Computed values

With TASK on r2SCAN+rVV10 geometries, we obtain for a shorted capacitor of polar (Pca21) Hf0.5Zr0.5O2 (001) between Mo(110) electrodes (8 cation planes thick, ordered alloy, bcc Mo strained to fit the film, abrupt single-domain model, polarization counted from cubic fluorite, with 1/2 H added for each outermost cation at its top interface, at the top electrode) (remark: the same calculation in r2SCAN+rVV10 missed its lab check; includes any change in the interface's bonding) a ferroelectric modulation of the electron barrier height (polarisation away from minus towards the electrode) of -0.46 eV.